DFT (PBE) run on Pb6S3SeTe2 (P2/m), Ag substituting for Pb (next to 4 S and 2 Te), 1 in 12 finished: ΔE_sub = 1.31 eV
DFT (PBE) run on zinc blende GaBi, cadmium on the gallium site (Cd_Ga), 1 of 16 replaced (remark: doubtful: it includes the strain energy of another functional's geometry) finished: ΔE_sub = 0.41 eV
r2SCAN meta-GGA run on LiInO2 (#141), manganese on the lithium site (Mn_Li), 1 of 8 replaced finished: ΔE_sub = 2.22 eV
SevenNet-l3i5 (machine-learned potential) run on rock salt LaTe (#225), chlorine on the tellurium site (Cl_Te), 1 of 16 replaced finished: ΔE_sub = 0.11 eV
DFT (PBE) run on Pt6ZnSn (#123), aluminum on the zinc site (Al_Zn), 1 of 4 replaced finished: ΔE_sub = -1.45 eV
PET-OMAD-S (machine-learned potential) run on LuNiZnIn (#216), copper on the zinc site (Cu_Zn), 1 of 8 replaced finished: ΔE_sub = -0.05 eV
DFT-LDA run on CdZnTe2 (P3m1), In substituting for Cd (site 1 of 3), 1 in 9 (remark: doubtful: it includes the strain energy of another functional's geometry) finished: ΔE_sub = 0.77 eV
DFT (PBEsol) run on Ag2Cu3Se4 (#215), magnesium on the silver site (Mg_Ag) (site 1 of 2), 1 of 8 replaced finished: ΔE_sub = -2.39 eV